- MgVO₂ (space group R-3m): r2SCAN+U conduction-band effective mass parallel to the ab plane 0.41 m_e, effective electron mass in the c direction 0.41 m_e